Simulation summary

PbTi2SnO6 (Amm2), biaxial ε_∥ = +1.2%, (001) plane; DFT-PBEsol; strain energy: 1.466 meV atom⁻¹; average in-plane normal stress (+ tensile, − compressive): 1.476 GPa
Ga3N2As (P3m1), biaxial ε_∥ = -2%, (10-10) plane; PET-MAD-S 1.6 (machine-learned potential); strain energy: 8.571 meV atom⁻¹; average in-plane normal stress (+ tensile, − compressive): -4.851 GPa
AlNbO4 (P2/c), +2% (100) biaxial strain, out-of-plane dimension fixed; PET-MAD-S 1.6+D3(BJ) (machine-learned potential); strain energy: 11.50 meV atom⁻¹; average in-plane normal stress (+ tensile, − compressive): 8.959 GPa
ScAuGe (F-43m), under uniaxial strain of -1.6% in the [111] direction; DFT-PBEsol; strain energy: 2.565 meV atom⁻¹; uniaxial tensile stress (negative in compression): -2.538 GPa